DFT results

PBEsol ΔSCF on r2SCAN+rVV10 geometries predicts that an N atom (bonded to 2 C, and to Ti of the surface; one of 2 alike) of intact adsorbed Sn(NMe2)4 on pristine C54 TiSi2(001) (adsorbed at an areal density of 0.64/nm²) (remark: not checked against measurements; the thin slab distorts; the surface is metastable, as it has a lower form; partly dissociated, with a bond stretched by over 18%; at best metastable, as a reacted form is lower) has a vacuum-referenced N 1s binding-energy shift (using the adsorbate-free surface work function) relative to N bonded to 2 C and Sn in gaseous Sn(NMe2)4 of -1.56 eV.
r2SCAN+rVV10 predicts that an α-In2Se3-type monolayer of GaInSSe2 with Se-Ga-S-In-Se stacking from the bottom (the polar form is the one with its fourfold metal below, uniform polarization reversal at fixed lattice, at the transition state) (remark: not checked against measurements) has a longest In-Se distance for 4-coordinate In of 2.61 Å.
HSE06 hybrid DFT gives interstitial F in amorphous Ga-Zn oxide (Ga:Zn = 1:2) (at a site where it rests at charge -1 as a fluoride ion, with F bonded to Zn at 2.04 Å, Zn at 2.11 Å, Zn at 2.14 Å, Fermi level at the conduction band minimum, against ½F2) (remark: a learned potential made the glass; not checked against measurements; one site in one model) a charged-state formation energy (q = -1) of -3.55 eV.
r2SCAN meta-GGA predicts that Ir at the Σ3 (112)[1-10] symmetric tilt grain boundary of bcc Mo (most energetically favourable site, 1 impurity atom per 0.73 nm²) has a closest Ir-Mo separation at the solute atom of 2.69 Å, a Bader charge on the Ir solute atom of -1.37 e and a V_Voronoi of the Ir solute of 15.9 Å³.
HSE06 hybrid DFT predicts that the N-vacancy pair (N_P–Vac_P) in zinc-blende InP (space group F-43m) (most favourable atomic arrangement for each defect charge) has a CTL (+3/+1) referenced to the valence band edge, cell volume changed hydrostatically by -1.5% of 0.155 eV, a CTL (+3/+1) referenced to the valence band edge, cell volume changed hydrostatically by +1.5% of 0.383 eV, a thermodynamic transition level +3/+1 above the valence band edge for -2% biaxial strain on (001), in the most stable defect orientation of 0.027 eV, a thermodynamic transition level +3/+1 above the valence band edge for +2% biaxial strain on (001), in the most stable defect orientation of 0.270 eV, a thermodynamic transition level (+3/+1) relative to the valence band maximum, uniaxial stress along [110] giving -1% strain, energetically preferred orientation of 0.158 eV and a thermodynamic transition level (+3/+1) relative to the valence band maximum, uniaxial stress along [110] giving +1% strain, energetically preferred orientation of 0.270 eV.
r2SCAN ΔSCF on r2SCAN+rVV10 geometries predicts that a Si atom (in Cl2Si; bonded to 2 Cl, and to 2 Si of the surface) of the adsorbed product of the step SiCl3* → SiCl2* + Cl* (earlier: Si2Cl6 dissociates at its bond to SiCl3; SiCl3 = trichlorosilyl) on adsorbate-free Si(100) with buckled Si-Si dimers in a p(2×2) arrangement (adsorbed at an areal density of 0.85/nm²) (remark: its lab check passed, but had no case like this; the product may have lower forms) has a Si 2p3/2 BE (vs. E_vac of the adsorbate-free surface, one-point calibration to experiment) of 106.23 eV, a Si 2p3/2 CLS relative to the substrate component of 1.99 eV, an initial-state part of BE(Si 2p3/2) − BE(substrate Si 2p3/2) of 1.66 eV and a final-state relaxation term in BE(Si 2p3/2) − BE(substrate Si 2p3/2) of 0.33 eV.
rev-vdW-DF2 gives an individual hydrogen adatom on the surface of monolayer 1T-PtSe2 (remark: not checked against measurements) an adsorption energy referenced to the isolated gas-phase atom (negative if bound) of -1.441 eV.
HSE06 hybrid DFT predicts that a technetium-on-gallium substitution in AsGa (energetically preferred configuration in each charge state) has a change in defect formation energy at -1.5% volumetric strain under hydrostatic deformation, charge state 0 of -14 meV, a change in defect formation energy at +1.5% volumetric strain under hydrostatic deformation, charge state 0 of 16 meV, a strain-induced shift in formation energy under -2% in-plane biaxial strain on (001), charge state q = 0 of -26 meV, a strain-induced shift in formation energy under +2% in-plane biaxial strain on (001), charge state q = 0 of 22 meV, a strain-induced shift in formation energy for charge state q = 0, uniaxial stress along [110], ε = -1% of -6 meV and a strain-induced shift in formation energy for charge state q = 0, uniaxial stress along [110], ε = +1% of 5 meV.
ωB97M-V//r2SCAN+rVV10 predicts that hexafluoroacetylacetone (enol) adsorbed on amorphous HfO2 with 6.7 F per nm² (coverage 0.84 per nm², intact) (remark: not checked against measurements; one small patch, and a learned potential made the glass; the surface is metastable, as it has a lower form; a bond of the surface opens) has an E_ads (negative for stable adsorption) of -1.69 eV.
PBEsol ΔSCF on r2SCAN+rVV10 geometries predicts that a Cl atom (bonded to Ti of the surface) of reacted SiHCl3 (split into Cl2HSi (on O and Ti) and Cl (on Ti)) on bare TiO2 anatase (101) surface (adsorbed at an areal density of 0.86/nm²) (remark: its lab check passed, but had no case like this; other products may be lower) has a Cl 2p3/2 BE (vs. E_vac of the adsorbate-free surface, one-point calibration to experiment) of 203.25 eV.
r2SCAN on HSE06 geometries predicts that an Ag dopant on a Ti site (Ag_Ti) in tetragonal SrTiO3 (space group I4/mcm) (charge 0, spin 1/2, about C1 symmetry, nucleus: O with 1 Ag at 1.97 Å, 1 Ti at 2.02 Å and 3 Sr at 2.59 to 2.83 Å, 1.97 Å from the atom with the most spin) (remark: this charge is never the stable one; some of the distortion may be the host's own; in a test radical the isotropic part was over 25% off the all-electron value) has an a_iso(¹⁷O) of -15.9 MHz and an axial component of the ¹⁷O hyperfine tensor, (A∥ − A_iso)/2 of -6.58 MHz.
LAK on r2SCAN geometries predicts that an O atom (bonded to 2 In and 2 Ga at 1.94 to 2.24 Å) in amorphous ternary oxide containing indium and gallium in a mole ratio of 1 to 1 (pristine, quenched model 5) (remark: such values missed their lab check; a learned potential made the glass) has a NQCC C_Q for ¹⁷O of 3.27 MHz.